DFT results

crystal  space group  case  method  remark  result
RbLiI2  Immm  -  vdW-DF  -  V/N 41.0 Å^3/atom
SnBi₂Se₂Te₂  R3m  +1.6% biaxial strain in the (0001) plane  r2SCAN+rVV10  -  V/N 31.6 Å^3/atom
KRbLaBiSe₄  P2/m  -  r2SCAN  doubtful  me* 0.38 m₀
HfZrCo2Zn  Imm2  +2.25% uniaxial strain along [010], other dimensions held  HSE06  -  calculated electronic band gap 0.00 eV
LuHBr₂  P6₃/mmc  -  HSE06+D3  -  calculated electronic band gap 4.72 eV
LiMgLaPd₂  I4̄m2  +0.8% uniaxial strain along [100]  PBEsol  without LO-TO splitting  highest Γ-point phonon frequency 387 cm^-1
SnPb₂SiO₈  C2/m  -  mBJ  -  calculated electronic band gap 1.29 eV
VSnPtSe₆  Cm  -  rVV10  -  density of states within about 0.2 eV of the Fermi energy 0.486 states/eV per atom; spin polarization ratio near the Fermi energy 65.60 %; GH 19.28 GPa; Young's modulus (Voigt–Reuss–Hill average) 50.39 GPa; largest on-site spin moment 1.346 μB; ν (Hill average) 0.307
NaLi₂As  R3m  -  PBEsol  -  formation energy -0.55 eV per atom
InGa₄Sb₅  Imm2  -  PET-OMat-S (machine-learned potential)  -  V/N 31.2 Å^3/atom
MgCd₂S₂Te  P3m1  +3% biaxial strain in the (0001) plane  LDA  -  V/N 26.9 Å^3/atom
Ca₂Au₂PSb  P3m1  -  r2SCAN  -  V/N 23.3 Å^3/atom